Computed values

formula & symmetry & system & theory & remark & result \\
\hline
Pd3Au4 & Immm & neutral Pd vacancy (next to 9 Au and 3 Pd), 35-atom cell & r2SCAN+SOC & - & density of states within about 0.4 eV of the Fermi energy 0.616 states/eV per atom \\
Mn5FeNi4 & P4/m & neutral Fe-on-Mn antisite (8-fold site), 30-atom cell & N12 & doubtful: the cells may differ in a second way, such as a distortion that only some of them made, so their differences needn't come from the stated change & density of states within about 0.4 eV of the Fermi energy 1.045 states/eV per atom; spin polarisation near the Fermi level -14.91 % \\
monoclinic Sc2CrC2 & C2/m & (001) face, 22.0-Å-thick slab & r2SCAN & - & mean distance to the closest neighbouring atom 1.991 Å; geometric slab thickness excluding atomic radii 20.89 Å; minimum distance between any two atoms 1.769 Å \\
monoclinic TiVO4 & P2_1/m & (010) face, 9.2-Å-thick slab & HISS & - & largest on-site spin moment 0.802 μB \\
HfZr3VN5 & I4mm & (110) surface, 4.5 Å film & HSE12s & not the ground state & largest on-site spin moment 2.151 μB \\
rhombohedral Mg3Hf2 & R-3m & neutral Mg(i), 35-atom host supercell & PBEsol & - & density of states within about 0.4 eV of the Fermi energy 0.665 states/eV per atom \\
tetragonal Pb4SnSe2Te3 & I4mm & (100) face, 8.9-Å-thick slab & HSE06 & - & IP 4.75 eV \\
orthorhombic Sc3NiZn2 & Cmmm & (100) face, 11.6-Å-thick slab & LDA & doubtful: it includes the strain energy of another functional's geometry & surface energy σ 1.43 J/m^2 \\
monoclinic CaYO4 & Cm & (010) face, 7.5-Å-thick slab & HSE06 & doubtful: it includes the strain energy of another functional's geometry & surface energy σ 0.83 J/m^2 \\
trigonal Rb2LiCrI6 & P-3m1 & (10-10) face, 20.5-Å-thick slab & HSE06 & - & mean distance to the closest neighbouring atom 2.978 Å; geometric slab thickness excluding atomic radii 18.47 Å; minimum distance between any two atoms 2.749 Å \\
tetragonal MgCo4Ge6 & I-42m & (001) face, 12.9-Å-thick slab & r2SCAN & - & work function φ 5.02 eV \\
triclinic CoAgCu5 & P1 & Pd(Cu) (next to 1 Ag, 1 Co and 10 Cu), 1 out of 20 & HSE06 & - & density of states within about 0.4 eV of the Fermi energy 0.242 states/eV per atom; M_tot per cell 0.022 μB; largest on-site spin moment 2.032 μB \\